Calculated properties

Crystal	Space group	Case	Method	Result
Ba9BiAs2O3	P-3m1	-	GGA-PBEsol	formation energy -1.56 eV/atom
IrSiTe	#14	(010) face, d_slab = 12.5 Å	TASK	electron affinity 4.57 eV
PtPd6Au2	C2/m	-	MACE-MPA-0 (machine-learned potential)	cell volume per atom 16.0 Å³ per atom
β-MoZnO4	-	(001) face, d_slab = 4.9 Å	r²SCAN	electron affinity 4.46 eV
SrCaCo4Ga2B2	C2	-	r²SCAN	cell volume per atom 15.0 Å³ per atom
AuAgK2Te2	#187	-	GGA-PBEsol	formation energy -0.62 eV/atom
Na3POS3	#36	neutral native P interstitial (P_i), 32-atom simulation cell	r²SCAN+D3(BJ)-ATM	total spin magnetic moment of the cell 1 μB; largest atomic spin magnetic moment 0.246 μB
IrO3	#167	(11-20) face, d_slab = 12.0 Å	r²SCAN	nearest-neighbor distance averaged over all atoms 1.848 Å; slab thickness between the outermost nuclei 12.61 Å; minimum nearest-neighbour distance 1.722 Å